Calculated properties

[HSE06] bixbyite yttrium oxide, defect pair of nitrogen at the oxygen position and an yttrium vacancy, charge -3, spin 1/2, on the Y site with 6 O at a mean 2.28 Å, about C1 symmetry, nucleus: Y with 1 N at 2.23 Å and 5 O at 2.23 to 2.43 Å, 2.23 Å from the atom with the most spin (remark: the isotropic part lacks core polarization): ⁸⁹Y hyperfine A-tensor eigenvalue of smallest magnitude = 8.68 MHz, ⁸⁹Y HFC principal value (middle in magnitude) = 10.2 MHz, ⁸⁹Y principal hyperfine coupling constant (largest in magnitude) = 11.0 MHz